Simulation summary

hexagonal Mg<sub>6</sub>AuBi<sub>2</sub> (No. 189), (10-10) slab, 19.8 Å thin film by HSE06 (remark: doubtful) -> work function 3.76 eV
tetragonal RhPt<sub>2</sub>Ni<sub>2</sub>Al<sub>5</sub> (No. 123), (110) slab, 8.3 Å thin film by r²SCAN+rVV10 -> work function 4.91 eV
orthorhombic SrZnGa<sub>2</sub>Sn (No. 44), (100) slab, 4.5 Å thin film by HSE06 -> work function 3.82 eV
rhombohedral CoPt (No. 160), (11-20) slab, 6.7 Å thin film by r²SCAN -> work function 4.81 eV
HfNbS2Te2 (P2/m), sheet, 2 layers by r²SCAN -> work function 4.81 eV
rhombohedral Sc<sub>4</sub>IrCo<sub>2</sub> (No. 166), (10-11) slab, 11.2 Å thin film by r²SCAN -> work function 2.89 eV
tetragonal ScZr<sub>4</sub>Co<sub>5</sub> (No. 123), (110) slab, 8.9 Å thin film by r²SCAN -> work function 3.93 eV
tetragonal Sc<sub>4</sub>ZrCu<sub>5</sub> (No. 123), (101) slab, 12.6 Å thin film by PBEsol -> work function 3.69 eV
ZrTiCu, (110)-cut slab, t ≈ 9 Å, outermost Cu atoms replaced with Ag by HSE06 (remark: doubtful) -> work function 3.88 eV
tetragonal ZrRuPdGa (No. 119), (100) slab, 4.2 Å thin film by HSEsol -> work function 4.00 eV
tetragonal VFe<sub>2</sub>Pt<sub>3</sub> (No. 123), (101) slab, 10.5 Å thin film by PBEsol -> work function 4.89 eV
monoclinic VPt<sub>3</sub> (No. 11), (001) slab, 8.9 Å thin film by r²SCAN+rVV10 (remark: doubtful) -> work function 5.38 eV
tetragonal Ta<sub>2</sub>Mo<sub>3</sub> (No. 123), (110) slab, 4.5 Å thin film by r²SCAN+SOC -> work function 4.56 eV
alpha-Sr2VO4 (I4/mmm), (001) surface, 6.3 Å film by r²SCAN -> work function 1.92 eV
tetragonal CaCo<sub>2</sub>P<sub>2</sub> (No. 129), (100) slab, 15.4 Å thin film by HISS -> work function 3.83 eV
orthorhombic AuCuZn<sub>2</sub> (No. 59), (100) slab, 6.6 Å thin film by r²SCAN -> work function 4.67 eV
monoclinic NiAuSn<sub>3</sub> (No. 14), (100) slab, 13.1 Å thin film by r²SCAN -> work function 4.51 eV
cubic PoSe<sub>3</sub> (No. 229), (001) slab, 11.7 Å thin film by HSE06 (remark: doubtful) -> work function 5.20 eV
Nb<sub>4</sub>V<sub>2</sub>C<sub>3</sub>, (10-10)-cut slab, film thickness ca. 9 Å, Miller–Bravais indices {11-20} in the underlying hexagonal lattice by vdW-DF -> work function 3.16 eV
Ir<sub>3</sub>Ni, (100)-cut slab, t ≈ 8 Å, outermost Ir atoms replaced with Be by r²SCAN -> work function 3.75 eV
orthorhombic HfB (No. 63), (001) slab, 11.2 Å thin film by r²SCAN -> work function 3.25 eV
tetragonal YRhBi<sub>2</sub> (No. 129), (100) slab, 9.0 Å thin film by r²SCAN+SOC -> work function 3.90 eV
Y2Sc2AlN5 (C2/m), (100) surface, 9.4 Å film by PBEsol -> work function 3.03 eV
monoclinic Sr<sub>2</sub>GaSbP (No. 11), (100) slab, 7.0 Å thin film by r²SCAN+SOC (remark: doubtful) -> work function 2.79 eV
orthorhombic Zr<sub>2</sub>PtSi<sub>2</sub> (No. 71), (100) slab, 3.8 Å thin film by r²SCAN+SOC -> work function 4.00 eV
trigonal Fe<sub>2</sub>Te (No. 164), atomically thin sheet, 1 ML by HSE06+D3(BJ) (remark: doubtful) -> work function 4.09 eV
face-centered cubic Zr, (110) slab, 7.9 Å thin film by PBEsol+SOC -> work function 3.31 eV [experiment: Zr (P63/mmc): work function 4.05 eV (thermionic)]
TaNb<sub>8</sub>, (100)-cut slab, t ≈ 10 Å, outermost Nb atoms replaced with Cr by r²SCAN (remark: doubtful) -> work function 3.67 eV
TaMoS<sub>2</sub>Te<sub>2</sub>, Sc atom occupying a Ta lattice site (ScTa) in a sheet, 1 of 6 replaced by PBEsol (remark: doubtful) -> work function 4.77 eV
monoclinic NiTi (No. 11), (100) slab, 5.6 Å thin film by LDA -> work function 3.40 eV
monoclinic NbWMo (No. 12), (001) slab, 9.0 Å thin film by r²SCAN -> work function 3.10 eV
orthorhombic Mg<sub>2</sub>PtPd<sub>3</sub> (No. 65), (010) slab, 6.1 Å thin film by r²SCAN+SOC -> work function 4.44 eV